| Compound | Space group | Method | Result |
|---|---|---|---|
| Y2InGa2 | P4/mbm, no. 127 | DFT (r2SCAN) | PDOS(EF) of yttrium 4d orbitals per eV per atom of Y 0.82; PDOS(EF) of indium 5s orbitals per eV per atom of In 0.054; PDOS(EF) of indium 5p orbitals per eV per atom of In 0.19; PDOS(EF) of gallium 4s orbitals per eV per atom of Ga 0.039; PDOS(EF) of gallium 4p orbitals per eV per atom of Ga 0.40 |
| HfZrFe2 | Fm-3m | DFT (r2SCAN) | PDOS(EF) of hafnium 5d orbitals per eV per atom of Hf 0.25; PDOS(EF) of zirconium 4d orbitals per eV per atom of Zr 0.26; PDOS(EF) of iron 3d orbitals per eV per atom of Fe 0.33 |
| Ba6Y3Cu6Co3O22 | P2/m, no. 10 | r2SCAN+U | PDOS(EF) of barium 5d orbitals per eV per atom of Ba 0.020; PDOS(EF) of yttrium 4d orbitals per eV per atom of Y 0.002; PDOS(EF) of copper 3d orbitals per eV per atom of Cu 0.036; PDOS(EF) of cobalt 3d orbitals per eV per atom of Co 0.40; PDOS(EF) of oxygen 2p orbitals per eV per atom of O 0.092 |
| SrMg2Pt4Ge4 | I-42m | DFT (r2SCAN) | PDOS(EF) of strontium 4d orbitals per eV per atom of Sr 0.33; PDOS(EF) of platinum 5d orbitals per eV per atom of Pt 0.21; PDOS(EF) of germanium 4s orbitals per eV per atom of Ge 0.050; PDOS(EF) of germanium 4p orbitals per eV per atom of Ge 0.44 |
| IrCuGaAl | Cmme, no. 67 | DFT (r2SCAN) | PDOS(EF) of iridium 5d orbitals per eV per atom of Ir 0.15; PDOS(EF) of copper 3d orbitals per eV per atom of Cu 0.010; PDOS(EF) of gallium 4s orbitals per eV per atom of Ga 0.006; PDOS(EF) of gallium 4p orbitals per eV per atom of Ga 0.070; PDOS(EF) of aluminum 3p orbitals per eV per atom of Al 0.039 |
| graphite (C) | P63/mmc, no. 194 | r2SCAN+rVV10 | PDOS(EF) of carbon 2p orbitals per eV per atom of C 0.004 |
| Sc2Pd3In5 | Cmc21, no. 36 | DFT (r2SCAN) | PDOS(EF) of scandium 3d orbitals per eV per atom of Sc 0.93; PDOS(EF) of palladium 4d orbitals per eV per atom of Pd 0.18; PDOS(EF) of indium 5s orbitals per eV per atom of In 0.057; PDOS(EF) of indium 5p orbitals per eV per atom of In 0.38 |
| CmAuAl4Ge2 | R-3m, no. 166 | DFT (r2SCAN) | Cm-6d N(EF) in states per eV per Cm atom 0.42; Cm-5f N(EF) in states per eV per Cm atom 0.082; PDOS(EF) of gold 5d orbitals per eV per atom of Au 0.023; PDOS(EF) of aluminum 3p orbitals per eV per atom of Al 0.11; PDOS(EF) of germanium 4s orbitals per eV per atom of Ge 0.015; PDOS(EF) of germanium 4p orbitals per eV per atom of Ge 0.11 |
| Ta2Te | P4/nmm, no. 129 | r2SCAN+rVV10 | PDOS(EF) of tantalum 5d orbitals per eV per atom of Ta 0.97; PDOS(EF) of tellurium 5s orbitals per eV per atom of Te 0.030; PDOS(EF) of tellurium 5p orbitals per eV per atom of Te 0.29 |
| TiMnCo2Ir2In2 | P-4m2, no. 115 | DFT (r2SCAN) | PDOS(EF) of titanium 3d orbitals per eV per atom of Ti 0.38; PDOS(EF) of manganese 3d orbitals per eV per atom of Mn 0.28; PDOS(EF) of cobalt 3d orbitals per eV per atom of Co 0.43; PDOS(EF) of iridium 5d orbitals per eV per atom of Ir 0.24; PDOS(EF) of indium 5s orbitals per eV per atom of In 0.013; PDOS(EF) of indium 5p orbitals per eV per atom of In 0.17 |
| La3RuAl3Ge2 | P-62m, no. 189 | DFT (r2SCAN) | PDOS(EF) of lanthanum 5d orbitals per eV per atom of La 0.67; PDOS(EF) of lanthanum 4f orbitals per eV per atom of La 0.044; PDOS(EF) of ruthenium 4d orbitals per eV per atom of Ru 0.58; PDOS(EF) of aluminum 3p orbitals per eV per atom of Al 0.27; PDOS(EF) of germanium 4s orbitals per eV per atom of Ge 0.009; PDOS(EF) of germanium 4p orbitals per eV per atom of Ge 0.098 |
| Tl5I5Br | C2/m, no. 12 | r2SCAN+rVV10 | PDOS(EF) of thallium 6s orbitals per eV per atom of Tl 0.25; PDOS(EF) of thallium 6p orbitals per eV per atom of Tl 0.039; PDOS(EF) of iodine 5p orbitals per eV per atom of I 0.47; PDOS(EF) of bromine 4p orbitals per eV per atom of Br 0.18 |
| Ca2HfNbN4 | P2/m | DFT (r2SCAN) | PDOS(EF) of calcium 3d orbitals per eV per atom of Ca 0.14; PDOS(EF) of hafnium 5d orbitals per eV per atom of Hf 0.19; PDOS(EF) of niobium 4d orbitals per eV per atom of Nb 0.83; PDOS(EF) of nitrogen 2p orbitals per eV per atom of N 0.095 |
| Mg8Ag2Al | Imm2, no. 44 | DFT (r2SCAN) | PDOS(EF) of silver 4d orbitals per eV per atom of Ag 0.020; PDOS(EF) of aluminum 3p orbitals per eV per atom of Al 0.50 |
| SrAg2Ga | P63/mmc, no. 194 | DFT (r2SCAN) | PDOS(EF) of strontium 4d orbitals per eV per atom of Sr 0.43; PDOS(EF) of silver 4d orbitals per eV per atom of Ag 0.064; PDOS(EF) of gallium 4s orbitals per eV per atom of Ga 0.050; PDOS(EF) of gallium 4p orbitals per eV per atom of Ga 0.86 |
| MnFeSi4 | P4/mmm | DFT (r2SCAN) | PDOS(EF) of manganese 3d orbitals per eV per atom of Mn 1.14; PDOS(EF) of iron 3d orbitals per eV per atom of Fe 0.42; PDOS(EF) of silicon 3p orbitals per eV per atom of Si 0.097 |
| NaPb3 | Pm-3m, no. 221 | DFT (r2SCAN) | PDOS(EF) of lead 6s orbitals per eV per atom of Pb 0.093; PDOS(EF) of lead 6p orbitals per eV per atom of Pb 0.71 |
| Ce2CoIn8 | P4/mmm | DFT (r2SCAN) | PDOS(EF) of cerium 5d orbitals per eV per atom of Ce 0.43; PDOS(EF) of cerium 4f orbitals per eV per atom of Ce 0.76; PDOS(EF) of cobalt 3d orbitals per eV per atom of Co 0.89; PDOS(EF) of indium 5s orbitals per eV per atom of In 0.056; PDOS(EF) of indium 5p orbitals per eV per atom of In 0.22 |
| La2Ir4InSn3 | P-4m2 | DFT (r2SCAN) | PDOS(EF) of tin 5p orbitals per eV per atom of Sn 0.44 |
| Rh5GeSi2 | Pbam, no. 55 | DFT (r2SCAN) | PDOS(EF) of rhodium 4d orbitals per eV per atom of Rh 0.70; PDOS(EF) of germanium 4s orbitals per eV per atom of Ge 0.022; PDOS(EF) of germanium 4p orbitals per eV per atom of Ge 0.21; PDOS(EF) of silicon 3p orbitals per eV per atom of Si 0.14 |
| CaRhAs2 | P4/nmm | DFT (r2SCAN) | PDOS(EF) of calcium 3d orbitals per eV per atom of Ca 0.30; PDOS(EF) of rhodium 4d orbitals per eV per atom of Rh 0.78; PDOS(EF) of arsenic 4s orbitals per eV per atom of As 0.022; PDOS(EF) of arsenic 4p orbitals per eV per atom of As 0.41 |
| Ba6Si2I3Cl | C2/m | r2SCAN+rVV10 | PDOS(EF) of barium 5d orbitals per eV per atom of Ba 0.11; PDOS(EF) of silicon 3p orbitals per eV per atom of Si 0.34; PDOS(EF) of iodine 5p orbitals per eV per atom of I 0.005; PDOS(EF) of chlorine 3p orbitals per eV per atom of Cl 0.001 |
| Co3Ru | I4/mmm, no. 139 | DFT (r2SCAN) | PDOS(EF) of cobalt 3d orbitals per eV per atom of Co 0.65; PDOS(EF) of ruthenium 4d orbitals per eV per atom of Ru 0.70 |
| ScPdAgAl | F-43m, no. 216 | DFT (r2SCAN) | PDOS(EF) of scandium 3d orbitals per eV per atom of Sc 0.88; PDOS(EF) of palladium 4d orbitals per eV per atom of Pd 0.25; PDOS(EF) of silver 4d orbitals per eV per atom of Ag 0.092; PDOS(EF) of aluminum 3p orbitals per eV per atom of Al 0.51 |
| Pt8Si2B | C2/m, no. 12 | DFT (r2SCAN) | PDOS(EF) of platinum 5d orbitals per eV per atom of Pt 0.30; PDOS(EF) of silicon 3p orbitals per eV per atom of Si 0.17; PDOS(EF) of boron 2p orbitals per eV per atom of B 0.19 |
| La4CBiTe | Cmcm, no. 63 | r2SCAN+rVV10 | PDOS(EF) of tellurium 5p orbitals per eV per atom of Te 0.058 |
| MnWO4 | I-4m2, no. 119 | r2SCAN+U | PDOS(EF) of manganese 3d orbitals per eV per atom of Mn 0.090; PDOS(EF) of tungsten 5d orbitals per eV per atom of W 0.042; PDOS(EF) of oxygen 2p orbitals per eV per atom of O 0.024 |
| Ca2MgCu3 | R-3m, no. 166 | DFT (r2SCAN) | PDOS(EF) of calcium 3d orbitals per eV per atom of Ca 0.61; PDOS(EF) of copper 3d orbitals per eV per atom of Cu 0.070 |
| NiRh3Ir | P-1, no. 2 | DFT (r2SCAN) | PDOS(EF) of nickel 3d orbitals per eV per atom of Ni 1.32; PDOS(EF) of rhodium 4d orbitals per eV per atom of Rh 1.17; PDOS(EF) of iridium 5d orbitals per eV per atom of Ir 1.05 |
| Y4Bi2SbAs | P2/m, no. 10 | r2SCAN+rVV10 | PDOS(EF) of yttrium 4d orbitals per eV per atom of Y 0.14; PDOS(EF) of bismuth 6s orbitals per eV per atom of Bi 0.00; PDOS(EF) of bismuth 6p orbitals per eV per atom of Bi 0.11; PDOS(EF) of antimony 5s orbitals per eV per atom of Sb 0.001; PDOS(EF) of antimony 5p orbitals per eV per atom of Sb 0.075; PDOS(EF) of arsenic 4s orbitals per eV per atom of As 0.00 |
| Zr4N3S | P63/mmc, no. 194 | DFT (r2SCAN) | PDOS(EF) of zirconium 4d orbitals per eV per atom of Zr 0.51; PDOS(EF) of nitrogen 2p orbitals per eV per atom of N 0.087; PDOS(EF) of sulfur 3p orbitals per eV per atom of S 0.083 |
| Fe3AsN | I4/mcm, no. 140 | DFT (r2SCAN) | PDOS(EF) of iron 3d orbitals per eV per atom of Fe 0.62; PDOS(EF) of arsenic 4s orbitals per eV per atom of As 0.043; PDOS(EF) of arsenic 4p orbitals per eV per atom of As 0.17; PDOS(EF) of nitrogen 2p orbitals per eV per atom of N 0.18 |